1. monoclinic ZrO2(-111) hydroxylated to 4.5 bridged OH groups/nm², Zr atom (in C5H6OZr; bonded to O and 5 C, and to 3 O of the surface) of the adsorbed product of the step (O)2Zr(C5H5)(NMe2)* + H2O → (O)2Zr(C5H5)(OH)* + HNMe2 (earlier: ZrCp(NMe2)3 binds at O-H and loses NMe2 as HNMe2, then the grafted group loses NMe2 as HNMe2 to another O-H), surface coverage 0.75 nm⁻²: r2SCAN ΔSCF on r2SCAN+rVV10 geometries (remark: its lab check passed, but had no case like this; its calibration, in a metal, may not carry over; the product may have lower forms; less sure for a transition metal in a compound) Zr 3d5/2 XPS binding energy referred to the vacuum level of the surface before adsorption and calibrated to a single measured peak 185.85 eV